First-principles data

Crystal	System	Method	Remark	Result
(101) surface of α-cristobalite SiO2 with 4.9 Q³ silanols per nm²	reaction O-Zr(NEtMe)3* + H2S → O-Zr(NEtMe)2(SH)* + HNEtMe (co-reactant's ligand exchange; following O-H* + Zr(NEtMe)4 → O-Zr(NEtMe)3* + HNEtMe; the grafted Zr is bonded to one O and one OH of the surface), periodic cell with a 1.63 nm² cross section	transition-state theory on r2SCAN+rVV10	this method missed its lab check on barriers	log10 of the rate constant of crossing the barrier in s⁻¹ (from an intermediate, 100 °C) 4.9; log10 of the rate constant of crossing the barrier in s⁻¹ (from an intermediate, 200 °C) 6.0; log10 of the rate constant of crossing the barrier in s⁻¹ (from an intermediate, 300 °C) 6.8; log10 of the rate constant of crossing the barrier in s⁻¹ (from an intermediate, 400 °C) 7.3
ZnF2(110) carrying one additional ZnF2 formula unit	ligand transfer F* + AlCl(CH3)2 → Cl* + AlF(CH3)2, which hands Cl to the added Zn atom (originally bonded to 5 F), lateral cell area of 1.65 nm²	transition-state theory on rev-vdW-DF2//r2SCAN+rVV10	r2SCAN+rVV10 missed its lab check on barriers; a higher saddle may lie on the way; the products lie above the transition state	log10 of the rate constant of crossing the barrier in s⁻¹ (from the adsorbed state, 150 °C) 10.2; log10 of the rate constant of crossing the barrier in s⁻¹ (from the adsorbed state, 250 °C) 10.8; log10 of the rate constant of crossing the barrier in s⁻¹ (from the adsorbed state, 350 °C) 11.3
hydroxylated α-Al2O3 (0001) with a bridging OH density of 15.3 nm⁻²	reaction O-H* + O-Ta(OH)4* → (O)2Ta(OH)3* + H2O (condensation; following O-H* + TaCl5 → O-TaCl4* + HCl and then O-TaCl4* + H2O → O-TaCl3(OH)* + HCl and then O-TaCl3(OH)* + H2O → O-TaCl2(OH)2* + HCl and then O-TaCl2(OH)2* + H2O → O-TaCl(OH)3* + HCl and then O-TaCl(OH)3* + H2O → O-Ta(OH)4* + HCl; the grafted Ta is bonded to one O and two OH of the surface), periodic cell with a 1.37 nm² cross section	transition-state theory on r2SCAN+rVV10	not checked against measurements; the products lie above the transition state	log10 of the rate constant of crossing the barrier in s⁻¹ (100 °C) 7.2; log10 of the rate constant of crossing the barrier in s⁻¹ (200 °C) 8.4; log10 of the rate constant of crossing the barrier in s⁻¹ (300 °C) 9.1; log10 of the rate constant of crossing the barrier in s⁻¹ (400 °C) 9.7
β-Si3N4(10-10) with surface group densities of 4.5 nm⁻² for NH2 and 4.5 nm⁻² for NH	etch step (*N)3Si(NH2) + HCl(g) → (*N)2SiCl(NH2) + *NH (HCl breaking the Si-N back bond), periodic slab with a lateral area of 1.32 nm²	transition-state theory on RPBE//r2SCAN+rVV10	r2SCAN+rVV10 missed its lab check on barriers; a higher saddle may lie on the way; a proton is already shared or passed in the adsorbed state; the saddle covers only a later part of the step	log10 of the rate constant of crossing the barrier in s⁻¹ (from the adsorbed state, 25 °C) -24.6; log10 of the rate constant of crossing the barrier in s⁻¹ (from the adsorbed state, 250 °C) -8.7; log10 of the rate constant of crossing the barrier in s⁻¹ (from the adsorbed state, 600 °C) -0.2
hydroxylated m-HfO2(-111) with 2.3 terminal and 2.3 bridging OH groups per nm²	reaction O-H* + HfCl4 → O-HfCl3* + HCl (first ligand exchange), 1.31 nm² slab cell	transition-state theory on RPBE//r2SCAN+rVV10	r2SCAN+rVV10 missed its lab check on barriers; other bonds change too; this method's largest rise lies between other states	log10 of the rate constant of crossing the barrier in s⁻¹ (from the adsorbed state, 100 °C) 3.8; log10 of the rate constant of crossing the barrier in s⁻¹ (from the adsorbed state, 200 °C) 5.7; log10 of the rate constant of crossing the barrier in s⁻¹ (from the adsorbed state, 300 °C) 6.9; log10 of the rate constant of crossing the barrier in s⁻¹ (from the adsorbed state, 400 °C) 7.8
InAs (110) surface, otherwise clean	reaction C2H5* + H* → C2H6(g) (recombinative desorption) at two bonded surface atoms (In-C2H5 and As-H), 1.57 nm² slab cell	transition-state theory on RPBE//r2SCAN+rVV10	r2SCAN+rVV10 missed its lab check on barriers	log10 of the rate constant of crossing the barrier in s⁻¹ (400 °C) 2.5; log10 of the rate constant of crossing the barrier in s⁻¹ (550 °C) 4.4; log10 of the rate constant of crossing the barrier in s⁻¹ (700 °C) 5.7
otherwise clean Si0.5Ge0.5(001)-2×1 with its in-plane lattice constant fixed to that of Si (strain −2.0%)	reaction GaCH3* → Ga* + CH3* (decomposition of an adsorbed fragment; the group's CH3 moves to a surface Ge atom that is bonded to its site) bridging neighbouring atoms of two dimers in one row (Si and Si), 2.36 nm² slab cell	transition-state theory on HSE06-D3(BJ)//r2SCAN+rVV10	r2SCAN+rVV10 missed its lab check on barriers; one random arrangement of the alloy; the reference surface relaxed to a lower form	log10 of the rate constant of crossing the barrier in s⁻¹ (400 °C) 4.2; log10 of the rate constant of crossing the barrier in s⁻¹ (600 °C) 6.2; log10 of the rate constant of crossing the barrier in s⁻¹ (800 °C) 7.4; log10 of the rate constant of crossing the barrier in s⁻¹ (1000 °C) 8.3
germanium (100)-(2×1) surface passivated with one SH and one H per dimer, SH groups in a line on one side of the dimer row	reaction S-H* + ZnEt2 → S-ZnEt* + C2H6 (first ligand exchange), 1.28 nm² slab cell	transition-state theory on rev-vdW-DF2//r2SCAN+rVV10	r2SCAN+rVV10 missed its lab check on barriers	log10 of the rate constant of crossing the barrier in s⁻¹ (from the adsorbed state, 100 °C) 5.6; log10 of the rate constant of crossing the barrier in s⁻¹ (from the adsorbed state, 200 °C) 7.0; log10 of the rate constant of crossing the barrier in s⁻¹ (from the adsorbed state, 300 °C) 7.9; log10 of the rate constant of crossing the barrier in s⁻¹ (from the adsorbed state, 400 °C) 8.6